DFT results

When the band of the O-H stretch of OH bonded to Hf (the 3rd highest in wavenumber of 3 such; one mode per cell) at the reacting site before the step Hf-O-H* + InMe3 → Hf-O-InMe2* + CH4 (earlier: HfCl4 binds at O-H and loses Cl as HCl, then H2O replaces the grafted group's Cl with OH, releasing HCl (three times)) on α-cristobalite SiO2(101) with 4.9 single silanols per nm² (1.6 nm² cell) is calculated with rev-vdW-DF2, the mean internuclear distance r of the bonds taking part in the stretch is 0.973 Å.